Ti5Co7 [No. 164], (10-10) slab, film 12.4 angstroms in thickness by r²SCAN (remark: doubtful) → surface energy 2.47 J/m2
Ta3WMo2 [No. 65], (100) slab, film 6.9 angstroms in thickness by HSE (remark: doubtful: it includes the strain energy of another functional's geometry) → surface energy 3.02 J/m2
MgHf2Ir3 [P4/mmm], (101) surface, 6.0 Å film by DFT-LDA (remark: doubtful: it includes the strain energy of another functional's geometry) → surface energy 2.84 J/m2
ordered Sr0.5Ca0.5F [No. 166], (10-10) slab, film 11.8 angstroms in thickness by r²SCAN+SOC (remark: doubtful: it includes the strain energy of another functional's geometry) → surface energy 0.60 J/m2
Ag3CuAl3 [I4mm], (110) surface, 4.2 Å film by MACE-MPA-0 (machine-learned potential) → surface energy 0.86 J/m2
In5N2PAs2 [No. 44], (100) slab, film 7.8 angstroms in thickness by SevenNet-0 (machine-learned potential) → surface energy 0.42 J/m2
SrMg2Ag4 [No. 139], (100) slab, film 3.6 angstroms in thickness by r²SCAN → surface energy 0.98 J/m2
TiNb2Mo3 [No. 123], (110) slab, film 4.5 angstroms in thickness by r²SCAN → surface energy 2.61 J/m2
TiGe [No. 63], (001) slab, film 5.5 angstroms in thickness by r²SCAN → surface energy 1.52 J/m2
BaZn2Al5 [No. 71], (100) slab, film 10.6 angstroms in thickness by r²SCAN → surface energy 0.69 J/m2
Y3CuO6 [No. 2], (110) slab, film 11.5 angstroms in thickness by HSE → surface energy 1.10 J/m2
V [Im-3m], (001) surface, 8.9 Å film by MEAM (force field) → surface energy 2.74 J/m2 [observed: V (bcc, Im-3m): mean surface energy = 2.5 J/m²]
BaSr2RhO5 [No. 71], (010) slab, film 11.9 angstroms in thickness by PET-OMat-S (machine-learned potential) → surface energy 1.18 J/m2
orthorhombic MnNiGe [Pnma], (010) surface, 3.6 Å film by r²SCAN → surface energy 1.50 J/m2
CuH [P63mc], (11-20) surface, 7.1 Å film by GGA-PBEsol → surface energy 0.54 J/m2
B2NP [No. 31], (100) slab, film 4.3 angstroms in thickness by GGA-PBEsol → surface energy 0.97 J/m2